[transition-state theory on rev-vdW-DF2//r2SCAN+rVV10] amorphous SiO₂ surface bearing 4.1 OH groups per nm², reaction O-H* + Ru(tmm)(CO)3 → O-Ru(CO)3(tmm·H)* (Ru(tmm)(CO)3 = tricarbonyl(trimethylenemethane)ruthenium) at a full inhibitor layer of (dimethylamino)trimethylsilane (bound by SiMe3(NMe2) + H* → SiC3H9* + C2H7N; 2.8 per nm²), at a gas pressure of 10 Pa, in a 1.45 nm² simulation cell (remark: not checked against measurements; an unconfirmed saddle; one patch of a glass that a learned potential made; the slab has a lower form; with estimated vibrations): Arrhenius activation energy for reaction from the adsorbed state (250 °C) = 2.94 eV, common logarithm of the forward reaction rate coefficient (per second, from the adsorbed state) at 250 °C = -16.4, log10(k_−1/s⁻¹) for the reverse step at 250 °C = 6.7, log10 of the gross forward rate per site in s⁻¹ at 250 °C, not corrected for the reverse reaction = -26.5
[r2SCAN+rVV10] HfO₂(1̄11) (monoclinic, hydroxylated, 2.3 terminal OH nm⁻² + 2.3 bridging OH nm⁻²), Al atom (bonded to 3 C, and to 2 O of the surface) of intact adsorbed AlMe3, coverage = 0.76/nm2: smallest bonded Al–C distance = 2.00 angstrom, largest bond length d(Al–C) = 2.19 angstrom, smallest r(Al–O) to a substrate atom = 1.89 angstrom, maximum Al–O bond distance to the substrate = 1.94 angstrom, perpendicular height above the outermost heavy atom of the adsorbate-free substrate = 0.6 angstrom
[DFT-r2SCAN] B20 CoSi [P213], Rh on Co's site (remark: not checked against measurements): minimum principal component of the elastic dipole tensor (positive = expansive) = 7.7 eV, intermediate principal elastic dipole component (sign convention: positive = expansive) = 7.7 eV, P1 (elastic dipole principal values ordered P1 ≥ P2 ≥ P3, positive for dilatation of the crystal) = 9.2 eV
[transition-state theory on rev-vdW-DF2//r2SCAN+rVV10] clean cobalt (0001) surface, 3-hexyne adsorbed, slab cell with a surface area of 0.84 nm² (remark: this method missed its lab check on desorption): kB T² d ln k_des/dT for molecular desorption at 250 °C = 2.87 eV, decadic logarithm of the molecular desorption rate constant in s⁻¹ at 150 °C = -15.4, decadic logarithm of the molecular desorption rate constant in s⁻¹ at 250 °C = -8.9, decadic logarithm of the molecular desorption rate constant in s⁻¹ at 350 °C = -4.4, decadic logarithm of the molecular desorption rate constant in s⁻¹ at 450 °C = -1.3
[RPBE//rev-vdW-DF2] surface reaction SiHCH₃* → SiCH₃* + H* on the Si-terminated MnP-type RhSi(011) surface (axes b < a < c) (remark: not checked against measurements): reaction energy with each species adsorbed separately = -0.18 eV
[optB88-vdW//rev-vdW-DF2] fragmentation of adsorbed CH₃NH into CH₃ and NH adspecies on Si-terminated TiSi₂(111), Strukturbericht C54 (remark: the same calculation in rev-vdW-DF2 missed its lab check): Ea from the adsorbed reactant = 1.81 eV
[RPBE] fully strained (unrelaxed in-plane) epitaxial Ir layer on Au(110) (remark: the same calculation in r2SCAN+rVV10 missed its lab check on wetting; two layers have merged into one denser, buckled layer): energy per atom to add ML 3, referenced to strain-free bulk metal = 0.43 eV
[PBEsol on r2SCAN+rVV10 geometries] a free-standing (001) film of 6 cation layers cut from polar orthorhombic (Pca21) Hf0.5Zr0.5O2, polar axis c, Hf and Zr in alternate planes, in-plane lattice relaxed, with areas as cut, bare, faces named by its polarization as cut (remark: not checked against measurements): energy of the parent bulk crystal relative to the bulk monoclinic (P21/c) phase = 55.8 meV per cation
[ωB97M-V/SMD//B3LYP-D4] second transition state in the aqueous cleavage of the B-N bond of B(OH)2-NHBH2 (a cluster model of boron nitride) by OH⁻, 3 further explicit waters, etchant at 1 mol/L, associative path; at this point: B-N breaks and H transfer: B(central)–N(leaving) Wiberg index = 0.51, charge of the central B in Knizia's intrinsic atomic orbital scheme = 0.87 e, IAO-derived partial atomic charge on the N being displaced = -0.82 e
[PBEsol + Boltzmann transport with a constant mean free path] SrCu2Sb2 [P4/nmm], r2SCAN structure (remark: the same calculation in r2SCAN missed its lab check; so anisotropic that a polycrystal's value can lie far from the mean): apparent carrier concentration from the magnitude of the mean Hall coefficient at 295 K = 1.09 ×10²² cm⁻³, Hall mobility per nm of mean free path at 295 K = 2.93 cm2/V·s
[HSE06 on r2SCAN+rVV10 geometries] rutile TiO2 with 1 Mg for Ti and 1 O vacancy in 8 formula units, lowest arrangement found, (101) film clamped to the lattice of RuO2, space group P1 (remark: not checked against measurements; for one orientation of the dopants): calculated Eg = 3.8 eV
[rev-vdW-DF2] freestanding 2H-MoS₂ (monolayer, 2% biaxial tensile strain) with one adsorbed Au atom (remark: not checked against measurements): binding energy of the free neutral atom to the sheet (positive if bound) = 0.92 eV
[PBE0-D3(BJ)//ωB97X-D3(BJ)] ionizing collision of an electron with a free MoFCl molecule producing MoCl + F⁺ + 2e (remark: not checked against measurements): thermochemical threshold at 0 K = 22.39 eV
[r2SCAN-D4/SMD//B3LYP-D4 with no outer waters and a literature proton hydration energy] loss of H⁺ from [Sn(OH)₃(H₂O)₃]⁺ to give [Sn(OH)₄(H₂O)₂] in water (remark: the same calculation in ωB97M-V/SMD missed its lab check; the method's mean absolute error on like measurements is 4.0 log units): −log Ka at 25 °C = 0.3
[B2GP-PLYP-D3(BJ)//ωB97X-D3(BJ)] gaseous MoOCl3, name: trichlorooxomolybdenum (remark: not checked against measurements): ionisation energy (vertical) = 8.61 eV, IP_ad = 8.40 eV, electron affinity at the fixed neutral geometry = 2.34 eV, EA_ad = 2.90 eV, vertical detachment energy (VDE) of the anion = 3.23 eV
[r2SCAN-D4//ωB97X-D3(BJ)] ionizing collision of an electron with a free HfCl₃(NH₂) molecule producing HfCl₂(NH₂) + Cl⁺ + 2e (remark: not checked against measurements): thermochemical threshold at 0 K = 18.29 eV
[RPBE//rev-vdW-DF2] elementary step RhCl(CO)₂* + AlCl₂* → Rh(CO)₂* + AlCl₃* on Al/Rh-terminated RhAl(110) (remark: this method puts whole depositions too far uphill): reaction energy with each species adsorbed separately = -0.61 eV
[r2SCAN-D4/SMD//B3LYP-D4 with 12 explicit outer waters] NH₃ binding to [Co(NH₃)₅(H₂O)]³⁺ in water (giving [Co(NH₃)₆]³⁺ + H₂O) (remark: the same calculation in ωB97M-V/SMD missed its lab check; the method's mean absolute error on like measurements is 1.9 log units): base-10 logarithm of the binding constant K at 25 °C = 5.8
[transition-state theory on HSE06-D3(BJ)//r2SCAN+rVV10] Cl-terminated Si(001)-(2×1) under −1.5% in-plane strain, reaction H(g) + Cl* → HCl(g) (abstraction by a radical) at a surface Si atom, lateral cell area of 2.29 nm² (remark: r2SCAN+rVV10 missed its lab check on barriers): log10 of the rate in s⁻¹ per unoccupied site for gas-phase reactant at 1 Torr crossing the barrier at 400 °C = 3.3, log10 of the rate in s⁻¹ per unoccupied site for gas-phase reactant at 1 Torr crossing the barrier at 600 °C = 3.9, log10 of the rate in s⁻¹ per unoccupied site for gas-phase reactant at 1 Torr crossing the barrier at 800 °C = 4.3, log10 of the rate in s⁻¹ per unoccupied site for gas-phase reactant at 1 Torr crossing the barrier at 1000 °C = 4.6
[LAK on r2SCAN geometries] amorphous In-Ga-Zn oxide (In:Ga:Zn = 1:4:1), O atom (bonded to 2 Ga and 1 Zn; 3.98 Å from the defect) at an O vacancy holding one H (charge +1; as H on metal; the missing O was bonded to 3 Ga; nearest metals Ga at 1.8 Å, Ga at 2.0 Å, Ga at 2.1 Å, Ga at 2.8 Å and Ga at 3.4 Å) (remark: such values missed their lab check; a learned potential made the glass): ¹⁷O quadrupole coupling C_Q (eQV_zz/h) = 5.89 MHz
[r2SCAN + T-matrix and Boltzmann transport] wurtzite BeO [P63mc], As on O's site, charge -1, no free-carrier scattering, 1e20 defects/cm³, averaged over directions (remark: this method missed its lab check on dopants that give free carriers; the defect's scattering is probably a little low; the change in the bonds probably reaches beyond the atoms calculated): κ_lat at room temperature with boundary scattering (L = 20 nm) = 39.0 W m⁻¹ K⁻¹, κ_lat at room temperature with boundary scattering (L = 100 nm) = 74.1 W m⁻¹ K⁻¹, κ_lat at room temperature with boundary scattering (L = 1000 nm) = 107 W m⁻¹ K⁻¹
[scalar-relativistic r2SCAN] an isolated pair of neutral N and Hf atoms, lowest electronic state found, spin-unrestricted: expectation value of S² at a separation of 0.5 Å = 3.76, expectation value of S² at a separation of 0.6 Å = 3.75, expectation value of S² at a separation of 0.7 Å = 3.75, expectation value of S² at a separation of 0.8 Å = 3.75, expectation value of S² at a separation of 0.9 Å = 1.13, expectation value of S² at a separation of 1 Å = 0.75
[PBE0-D3(BJ)//ωB97X-D3(BJ)] dipolar dissociation (DD) channel e⁻ + TaH₂F₃ → F⁻ + [TaH₂F₂]⁺ + e⁻ (gas phase) (remark: not checked against measurements): thermochemical threshold at 0 K = 10.51 eV
[LAK ΔSCF on r2SCAN geometries] a-In–Ga–Zn–O with cation ratio In:Ga:Zn = 10:1:1, O atom (neighbours In at 2.09 Å (which has 5 O), In at 2.15 Å (5 O), In at 2.31 Å (5 O), In at 2.51 Å (5 O); 2.47 Å from the defect) at an O vacancy (charge +2; the missing O was bonded to 4 In; nearest metals In at 2.2 Å, In at 2.5 Å, In at 2.6 Å, In at 2.6 Å and In at 3.7 Å) (remark: not checked against measurements; a learned potential made the glass; without the cell's charged background, about 0.2 eV higher per unit of positive charge): O 1s core-level binding energy shift relative to the O average in the defect-free film = 0.54 eV